Within r2SCAN, a 2D sheet of Hf3SnS6Se2 is found to have an E_mix (reference: Sn2S3Se and Hf2S3Se sheets of the same type) of 39.79 meV/atom.